Simulation summary

At the r2SCAN level, an O atom (bonded to 2 In and 1 Ga; 2.91 Å from the defect) at interstitial H (charge +1; as a hydroxyl; nearest metals In at 2.6 Å, In at 2.6 Å, Ga at 2.8 Å, Zn at 3.4 Å and In at 3.5 Å) in amorphous InGaZnO4 with a low mass density of 4.75 g cm⁻³ (remark: such values missed their lab check; a learned potential made the glass) shows a quadrupole coupling C_Q of ¹⁷O of 5.16 MHz and a field-gradient asymmetry η of 0.16.
At the r2SCAN+rVV10 level, an O atom (in C2F3O2; bonded to C) of reacted CF3COOH (split into C2F3O2 (on Si) and H (on O)) on dried amorphous SiO2, with strained, exposed Si and 1.4 free OH per nm² (coverage 0.69 per nm²) (remark: one small patch, and a learned potential made the glass; the surface is metastable, as it has a lower form; other products may be lower) shows a bond length O-C of 1.20 Å and a height above the adsorbate-free surface's top heavy atom of 0.4 Å.
According to r2SCAN, Mn at the (11-23)[1-100] symmetric tilt boundary in hexagonal close-packed Ru (1.21 solutes per nm² of boundary) (remark: this method missed its lab check) has a segregation energy from its most stable site in bulk Ru (negative if bound) (most stable site) of -0.63 eV.
At the PBEsol on HSE06 geometries level, a tantalum dopant on a hafnium site in monoclinic hafnium dioxide [P21/c] (charge 0, spin 1/2, about C1 symmetry, nucleus: O with 1 Ta at 2.15 Å and 3 Hf at 2.15 to 2.24 Å, 2.15 Å from the atom with the most spin) shows an isotropic ¹⁷O hyperfine coupling a of 1.49 MHz, an axial ¹⁷O hyperfine coupling b (A∥ = a + 2b) of -3.66 MHz and a net spin on the atom (in its Voronoi cell) of 0.040 electrons.